First-principles data

Within optB88-vdW, a neutral missing zinc atom (v_Zn) (7-fold site) in Zn₆Au₃Ca₂ (P31m, #157) (calculated in a cell of 33 atoms) is found to have a density of states within about 0.4 eV of the Fermi level of 0.412 states/eV per atom.
Within HISS, In₃Ni₂ (P3̄m1, #164) is found to have a density of states within about 0.4 eV of the Fermi level of 0.250 states/eV per atom.
Within r2SCAN+SOC, Pd substituting for Pt in Y2Pt (Pnma) (1 in 8) is found to have a density of states within about 0.4 eV of the Fermi level of 0.892 states/eV per atom.
Within GGA-PBEsol, Ga₂ZnHf (P4/mmm, #123) is found to have a density of states within about 0.4 eV of the Fermi level of 0.270 states/eV per atom, a shear modulus (Hill average) of 70.47 GPa, a Young's modulus (Hill average) of 176.2 GPa, an elastic constant C11 of 203.8 GPa, an elastic constant C12 of 71.15 GPa and an elastic constant C13 of 71.09 GPa.